{"compound": "Ca₂ZnBiSb", "space_group": "Pmmn", "method": "r2SCAN+rVV10", "bulk modulus [GPa]": 42}
{"compound": "PrAg₂In", "space_group": "Fm-3m", "method": "DFT-r2SCAN", "bulk modulus [GPa]": 77}